ωB97M-V/SMD//B3LYP-D4 gives Ge–Si bond oxidation in Ge(SiH3)2(OH)-SiH3 (SiGe cluster model) by aqueous H2O2 (3 extra explicit H2O, [etchant] = 1 M, multistep oxidation pathway) (remark: this method missed its lab check; ωB97M-V's barriers for Ge and SiGe are far above those from measured etch rates) a gas-phase electronic contribution to ΔG‡ at 25 °C of 13.6 kJ mol⁻¹, an implicit solvation contribution to the free energy barrier at 25 °C of 6.3 kJ mol⁻¹, a ZPE part of the Gibbs barrier (25 °C) of 5.7 kJ mol⁻¹, a thermal enthalpy contribution to the Gibbs free energy of activation at 25 °C of -3.3 kJ mol⁻¹ and an entropy term (-TΔS) of the free energy barrier at 25 °C of 59.8 kJ mol⁻¹.

ωB97M-V/SMD//B3LYP-D4 predicts that the aqueous cleavage of the Al-As bond of Al(OH)2(H2O)-AsH2 (a cluster model of AlAs) by OH⁻ (3 further explicit waters, etchant at 1 mol/L, hydrolysis) (remark: this method missed its lab check; the metal has fewer neighbors than in many solids, so may react far more easily than its film; the metal may hold too few waters; ωB97M-V's barriers on metals are below measured ones) has a gas-phase electronic contribution to ΔG‡ at 25 °C of 58.0 kJ mol⁻¹, an implicit solvation contribution to the free energy barrier at 25 °C of -29.4 kJ mol⁻¹, a ZPE part of the Gibbs barrier (25 °C) of -6.3 kJ mol⁻¹, a thermal enthalpy contribution to the Gibbs free energy of activation at 25 °C of -1.0 kJ mol⁻¹ and an entropy term (-TΔS) of the free energy barrier at 25 °C of 0.3 kJ mol⁻¹.

ωB97M-V/SMD//B3LYP-D4 predicts that the aqueous cleavage of the Si-O bond of Si(CH3)2(OH)-OH (a cluster model of a low-k organosilicate) by OH⁻ (3 added explicit waters, c(etchant) = 1 mol/L, along the associative path) (remark: this method missed its lab check) has a gas-phase electronic contribution to ΔG‡ at 25 °C of -75.7 kJ mol⁻¹, an implicit solvation contribution to the free energy barrier at 25 °C of 65.5 kJ mol⁻¹, a ZPE part of the Gibbs barrier (25 °C) of 15.5 kJ mol⁻¹, a thermal enthalpy contribution to the Gibbs free energy of activation at 25 °C of -3.9 kJ mol⁻¹ and an entropy term (-TΔS) of the free energy barrier at 25 °C of 60.3 kJ mol⁻¹.

ωB97M-V/SMD//B3LYP-D4 gives aqueous-phase scission of the silicon–oxygen bond in SiF3-OSi(OH)3 (a molecular model for SiO2) by H3PO4 (4 added explicit waters, c(etchant) = 1 mol/L, along the associative path) (remark: this method missed its lab check; the vibrations don't confirm a saddle) a gas-phase electronic contribution to ΔG‡ at 25 °C of -28.9 kJ mol⁻¹, an implicit solvation contribution to the free energy barrier at 25 °C of -11.1 kJ mol⁻¹, a ZPE part of the Gibbs barrier (25 °C) of 13.9 kJ mol⁻¹, a thermal enthalpy contribution to the Gibbs free energy of activation at 25 °C of -6.6 kJ mol⁻¹ and an entropy term (-TΔS) of the free energy barrier at 25 °C of 73.5 kJ mol⁻¹.

ωB97M-V/SMD//B3LYP-D4 predicts that the Si–Si bond of the Si cluster SiH(SiH3)2–SiH3 oxidized by aqueous H2O2 in the presence of H3O⁺ (3 additional explicit water molecules, 1 M preassociated etchant, single-step oxidation) (remark: this method missed its lab check) has a gas-phase electronic contribution to ΔG‡ at 25 °C of 131.5 kJ mol⁻¹, an implicit solvation contribution to the free energy barrier at 25 °C of -54.7 kJ mol⁻¹, a ZPE part of the Gibbs barrier (25 °C) of 2.0 kJ mol⁻¹, a thermal enthalpy contribution to the Gibbs free energy of activation at 25 °C of -2.4 kJ mol⁻¹ and an entropy term (-TΔS) of the free energy barrier at 25 °C of 57.8 kJ mol⁻¹.

ωB97M-V/SMD//B3LYP-D4 gives the aqueous cleavage of the Si-O bond of Si(OH)3-OPO(OH)2 (a cluster model of phosphosilicate glass) by OH⁻ with N(CH3)4⁺ (3 further explicit waters, etchant at 1 mol/L, its parts already together, associative path) (remark: this method missed its lab check) a gas-phase electronic contribution to ΔG‡ at 25 °C of 72.8 kJ mol⁻¹, an implicit solvation contribution to the free energy barrier at 25 °C of -16.0 kJ mol⁻¹, a ZPE part of the Gibbs barrier (25 °C) of -7.2 kJ mol⁻¹, a thermal enthalpy contribution to the Gibbs free energy of activation at 25 °C of -2.4 kJ mol⁻¹ and an entropy term (-TΔS) of the free energy barrier at 25 °C of 3.7 kJ mol⁻¹.

ωB97M-V/SMD//B3LYP-D4 predicts that the aqueous cleavage of the Si-Si bond of Si(OH)3-Si(GeH3)3 (a cluster model of SiGe) by water (3 further explicit waters, in pure water, direct path with no adduct) (remark: this method missed its lab check) has a gas-phase electronic contribution to ΔG‡ at 25 °C of 61.7 kJ mol⁻¹, an implicit solvation contribution to the free energy barrier at 25 °C of -26.6 kJ mol⁻¹, a ZPE part of the Gibbs barrier (25 °C) of -0.2 kJ mol⁻¹, a thermal enthalpy contribution to the Gibbs free energy of activation at 25 °C of -2.6 kJ mol⁻¹ and an entropy term (-TΔS) of the free energy barrier at 25 °C of 51.2 kJ mol⁻¹.

ωB97M-V/SMD//B3LYP-D4 gives the aqueous oxidation of the Si-Si bond of Si(OH)F-Si on an edge of a ten-atom cage cut from silicon and capped with H, as on a (100) face (a cluster model of silicon) by ClO⁻ (3 further explicit waters, etchant at 1 mol/L, multistep oxidation) (remark: this method missed its lab check; rough, as its top isn't a saddle; only the oxidant's O transfer was searched, and its Cl transfer may be much faster) a gas-phase electronic contribution to ΔG‡ at 25 °C of -131.3 kJ mol⁻¹, an implicit solvation contribution to the free energy barrier at 25 °C of 77.8 kJ mol⁻¹, a ZPE part of the Gibbs barrier (25 °C) of 11.8 kJ mol⁻¹, a thermal enthalpy contribution to the Gibbs free energy of activation at 25 °C of -2.8 kJ mol⁻¹ and an entropy term (-TΔS) of the free energy barrier at 25 °C of 66.0 kJ mol⁻¹.

ωB97M-V/SMD//B3LYP-D4 predicts that the B(OH)2-OSi(OH)3 + HF2⁻ reaction in water (B–O cleavage, borosilicate glass cluster model) (2 added explicit waters, c(etchant) = 1 mol/L, along the associative path) (remark: this method missed its lab check) has a gas-phase electronic contribution to ΔG‡ at 25 °C of -82.0 kJ mol⁻¹, an implicit solvation contribution to the free energy barrier at 25 °C of 50.9 kJ mol⁻¹, a ZPE part of the Gibbs barrier (25 °C) of 17.0 kJ mol⁻¹, a thermal enthalpy contribution to the Gibbs free energy of activation at 25 °C of -5.7 kJ mol⁻¹ and an entropy term (-TΔS) of the free energy barrier at 25 °C of 64.4 kJ mol⁻¹.

ωB97M-V/SMD//B3LYP-D4 gives F⁻ attack on an In(OH)F(H2O)-OIn(OH)2(H2O) cluster representing In2O3 with In–O bond rupture in aqueous medium (3 additional explicit waters, etchant concentration 1 mol/L, via initial coordination of the entering group to the metal) (remark: this method missed its lab check; the metal has fewer neighbors than in many solids, so may react far more easily than its film; the metal may hold too few waters; ωB97M-V's barriers on metals are below measured ones; forms with a further bridge, which can be much lower, were left out) a gas-phase electronic contribution to ΔG‡ at 25 °C of 40.7 kJ mol⁻¹, an implicit solvation contribution to the free energy barrier at 25 °C of 1.7 kJ mol⁻¹, a ZPE part of the Gibbs barrier (25 °C) of -4.4 kJ mol⁻¹, a thermal enthalpy contribution to the Gibbs free energy of activation at 25 °C of -0.1 kJ mol⁻¹ and an entropy term (-TΔS) of the free energy barrier at 25 °C of -1.4 kJ mol⁻¹.

ωB97M-V/SMD//B3LYP-D4 gives Hf–O bond cleavage of the Hf(OH)3–OY(OH)2(H2O) cluster (a doped/mixed HfO2 model) by OH⁻ in water (1 M etchant, +3 explicit H2O, hydrolytic cleavage) (remark: this method missed its lab check; the metal has fewer neighbors than in many solids, so may react far more easily than its film; the metal may hold too few waters; ωB97M-V's barriers on metals are below measured ones; forms with a further bridge, which can be much lower, were left out) a gas-phase electronic contribution to ΔG‡ at 25 °C of 36.7 kJ mol⁻¹, an implicit solvation contribution to the free energy barrier at 25 °C of 26.3 kJ mol⁻¹, a ZPE part of the Gibbs barrier (25 °C) of 0.4 kJ mol⁻¹, a thermal enthalpy contribution to the Gibbs free energy of activation at 25 °C of -2.0 kJ mol⁻¹ and an entropy term (-TΔS) of the free energy barrier at 25 °C of 3.0 kJ mol⁻¹.

ωB97M-V/SMD//B3LYP-D4 gives the aqueous cleavage of the Si-O bond of Si(OH)F2-OSiH3 (a cluster model of SiO2) by acid hydrolysis with H3O⁺ (6 further explicit waters, etchant at 1 mol/L, associative path) (remark: this method missed its lab check; probably too high, as the hydronium must stay beside the bond) a gas-phase electronic contribution to ΔG‡ at 25 °C of 81.5 kJ mol⁻¹, an implicit solvation contribution to the free energy barrier at 25 °C of -94.7 kJ mol⁻¹, a ZPE part of the Gibbs barrier (25 °C) of 9.5 kJ mol⁻¹, a thermal enthalpy contribution to the Gibbs free energy of activation at 25 °C of -7.6 kJ mol⁻¹ and an entropy term (-TΔS) of the free energy barrier at 25 °C of 71.2 kJ mol⁻¹.

ωB97M-V/SMD//B3LYP-D4 gives the aqueous cleavage of the Si-N bond of Si(NHSiH3)(NH2)2-NH2 (a cluster model of silicon nitride) by acid hydrolysis with H3O⁺ (3 further explicit waters, etchant at 1 mol/L, associative path) (remark: this method missed its lab check; ωB97M-V's Si-N barriers are far below those from measured etch rates) a gas-phase electronic contribution to ΔG‡ at 25 °C of -31.9 kJ mol⁻¹, an implicit solvation contribution to the free energy barrier at 25 °C of 63.1 kJ mol⁻¹, a thermal enthalpy contribution to the Gibbs free energy of activation at 25 °C of -6.3 kJ mol⁻¹ and an entropy term (-TΔS) of the free energy barrier at 25 °C of 15.1 kJ mol⁻¹.

ωB97M-V/SMD//B3LYP-D4 predicts that the aqueous oxidation of the Ge-Si bond of Ge(SiH3)3-SiH3 (a cluster model of SiGe) by H2O2 with HF (3 further explicit waters, etchant at 1 mol/L, its parts already together, multistep oxidation) (remark: this method missed its lab check; ωB97M-V's barriers for Ge and SiGe are far above those from measured etch rates) has a gas-phase electronic contribution to ΔG‡ at 25 °C of 103.4 kJ mol⁻¹, an implicit solvation contribution to the free energy barrier at 25 °C of -33.5 kJ mol⁻¹, a ZPE part of the Gibbs barrier (25 °C) of -3.7 kJ mol⁻¹, a thermal enthalpy contribution to the Gibbs free energy of activation at 25 °C of 0.7 kJ mol⁻¹ and an entropy term (-TΔS) of the free energy barrier at 25 °C of 51.6 kJ mol⁻¹.

ωB97M-V/SMD//B3LYP-D4 predicts that water-induced Si–Ge bond scission in aqueous SiH2(GeH3)-GeH3 (a molecular model of SiGe) (model with 4 extra explicit waters, reacting directly in pure water without forming an adduct) (remark: this method missed its lab check; ωB97M-V's barriers for Ge and SiGe are far above those from measured etch rates) has a gas-phase electronic contribution to ΔG‡ at 25 °C of 140.6 kJ mol⁻¹, an implicit solvation contribution to the free energy barrier at 25 °C of -76.8 kJ mol⁻¹, a ZPE part of the Gibbs barrier (25 °C) of 4.0 kJ mol⁻¹, a thermal enthalpy contribution to the Gibbs free energy of activation at 25 °C of -2.5 kJ mol⁻¹ and an entropy term (-TΔS) of the free energy barrier at 25 °C of 53.9 kJ mol⁻¹.

ωB97M-V/SMD//B3LYP-D4 gives the aqueous cleavage of the Al-N bond of Al(OH)F(H2O)-NHAl(OH)2(H2O) (a cluster model of AlN) by HF2⁻ (3 further explicit waters, etchant at 1 mol/L, a path on which the metal first binds the new group) (remark: this method missed its lab check; rough, as its top isn't a saddle; the metal has fewer neighbors than in many solids, so may react far more easily than its film; the metal may hold too few waters; ωB97M-V's barriers on metals are below measured ones; forms with a further bridge, which can be much lower, were left out) a gas-phase electronic contribution to ΔG‡ at 25 °C of 19.1 kJ mol⁻¹, an implicit solvation contribution to the free energy barrier at 25 °C of 45.2 kJ mol⁻¹, a ZPE part of the Gibbs barrier (25 °C) of -14.4 kJ mol⁻¹, a thermal enthalpy contribution to the Gibbs free energy of activation at 25 °C of 2.5 kJ mol⁻¹ and an entropy term (-TΔS) of the free energy barrier at 25 °C of -7.9 kJ mol⁻¹.

ωB97M-V/SMD//B3LYP-D4 predicts that the aqueous cleavage of the Si-O bond of Si(CH3)2-O in the ring Si(CH3)2O(SiH2O)3 (a cluster model of a low-k organosilicate) by water (helped by H3PO4) (explicit solvation by 3 extra waters, 1 molar etchant, direct channel, not via an adduct) (remark: this method missed its lab check) has a gas-phase electronic contribution to ΔG‡ at 25 °C of 61.3 kJ mol⁻¹, an implicit solvation contribution to the free energy barrier at 25 °C of -15.4 kJ mol⁻¹, a ZPE part of the Gibbs barrier (25 °C) of 0.9 kJ mol⁻¹, a thermal enthalpy contribution to the Gibbs free energy of activation at 25 °C of 1.5 kJ mol⁻¹ and an entropy term (-TΔS) of the free energy barrier at 25 °C of 56.1 kJ mol⁻¹.

ωB97M-V/SMD//B3LYP-D4 predicts that the splitting of the W–N bond of WO2(OH)-NHWO2OH (a molecular model of the oxidised surface of tungsten nitride) on reaction with HCl in water (pathway with the new ligand coordinating to the metal first, 3 additional explicit waters, preformed etchant complex at 1 mol/L) (remark: this method missed its lab check; the metal has fewer neighbors than in many solids, so may react far more easily than its film; the metal may hold too few waters; ωB97M-V's barriers on metals are below measured ones; forms with a further bridge, which can be much lower, were left out) has a gas-phase electronic contribution to ΔG‡ at 25 °C of -10.6 kJ mol⁻¹, an implicit solvation contribution to the free energy barrier at 25 °C of 41.7 kJ mol⁻¹, a ZPE part of the Gibbs barrier (25 °C) of -4.2 kJ mol⁻¹, a thermal enthalpy contribution to the Gibbs free energy of activation at 25 °C of -2.6 kJ mol⁻¹ and an entropy term (-TΔS) of the free energy barrier at 25 °C of 5.1 kJ mol⁻¹.

ωB97M-V/SMD//B3LYP-D4 gives bond-breaking attack by aqueous HF, with H3O⁺ present, on the Hf–O bond of the Hf-silicate model cluster HfF3–OSi(OH)3 (pathway with the new ligand coordinating to the metal first, 3 additional explicit waters, preformed etchant complex at 1 mol/L) (remark: this method missed its lab check; B3LYP-D4 and ωB97M-V disagree, so the saddle may be misplaced; the metal has fewer neighbors than in many solids, so may react far more easily than its film; the metal may hold too few waters; ωB97M-V's barriers on metals are below measured ones; forms with a further bridge, which can be much lower, were left out) a gas-phase electronic contribution to ΔG‡ at 25 °C of 17.6 kJ mol⁻¹, an implicit solvation contribution to the free energy barrier at 25 °C of 6.6 kJ mol⁻¹, a ZPE part of the Gibbs barrier (25 °C) of 0.0 kJ mol⁻¹, a thermal enthalpy contribution to the Gibbs free energy of activation at 25 °C of -0.3 kJ mol⁻¹ and an entropy term (-TΔS) of the free energy barrier at 25 °C of 2.2 kJ mol⁻¹.

ωB97M-V/SMD//B3LYP-D4 gives the aqueous cleavage of the Si-O bond of Si(CH3)(OH)2-OSi(OH)3 (a cluster model of a low-k organosilicate) by HF with HCl (3 further explicit waters, etchant at 1 mol/L, its parts already together, associative path) (remark: this method missed its lab check) a gas-phase electronic contribution to ΔG‡ at 25 °C of -77.3 kJ mol⁻¹, an implicit solvation contribution to the free energy barrier at 25 °C of 45.2 kJ mol⁻¹, a ZPE part of the Gibbs barrier (25 °C) of 14.7 kJ mol⁻¹, a thermal enthalpy contribution to the Gibbs free energy of activation at 25 °C of -2.3 kJ mol⁻¹ and an entropy term (-TΔS) of the free energy barrier at 25 °C of 61.9 kJ mol⁻¹.